DFT results

compound, space group, system, method, remark, result
cubic Li₂RhAl, "F4̄3m, #216", -, SCAN+rVV10, -, DOS within ~0.4 eV of EF 0.280 states/eV per atom
monoclinic Sc₂Ga₂GeO₈, "C2/m, #12", "neutral O vacancy (next to 2 Ga and 1 Ge), supercell size: 26 atoms", DFT-HSE06, -, theoretical largest energy gap near the Fermi level 2.400 eV; theoretical energy separation between the highest filled and lowest empty states 2.400 eV
cubic Ni₃Sb, "Pm3̄m, #221", "(111) slab, 8.5 Å thick layer", TM, doubtful: it includes the strain energy of another functional's geometry, γ_surf 1.66 J/m2
tetragonal In₉SnBi₂, "P4/mmm, #123", "neutral In vacancy (site 2 of 4), supercell size: 24 atoms", DFT-r2SCAN, -, DOS within ~0.4 eV of EF 0.503 states/eV per atom
Si2Te, -, "neutral Si vacancy (next to 2 Si and 2 Te) in a sheet, 24-atom cell, Si-rich", DFT-HSE06, doubtful: it includes the strain energy of another functional's geometry, formation enthalpy 1.31 eV
MgCoSn, P4/nmm, -, DFT-HSE06, -, DOS within ~0.4 eV of EF 0.253 states/eV per atom; spin polarization P close to the Fermi level 5.42 %; maximum site-projected spin moment 2.075 Bohr magnetons
orthorhombic TiMo₅IrAg, "Pmm2, #25", "Cd-on-Ag substitution, substitution level 1/4", DFT-r2SCAN, -, DOS within ~0.4 eV of EF 0.938 states/eV per atom
2H-VSe2, P63/mmc, -, HLE17, -, DOS within ~0.2 eV of EF 0.257 states/eV per atom; spin polarization P close to the Fermi level 94.85 %; maximum site-projected spin moment 1.803 Bohr magnetons
Ti2IrRh, Cmcm, -, BEEF-vdW, doubtful: it includes the strain energy of another functional's geometry, formation energy per atom -0.79 eV/atom
tetragonal Rb₂SiH₅F, "I4mm, #107", "neutral Rb vacancy, supercell size: 36 atoms", MS2, doubtful, total magnetic moment per cell 0.025 Bohr magnetons; maximum site-projected spin moment 0.019 Bohr magnetons
orthorhombic ordered RbCl₀.₂I₀.₈, "Immm, #71", "(100) slab, 10.0 Å thick layer", DFT-r2SCAN, -, mean nearest-neighbour (NN) spacing 3.480 Å; film thickness (nucleus to nucleus) 7.829 Å; minimum distance between any two atoms 3.167 Å
trigonal BaGaSnH, "P3m1, #156", "(112̄0) slab, 11.3 Å thick layer", WC, doubtful: it includes the strain energy of another functional's geometry, γ_surf 0.76 J/m2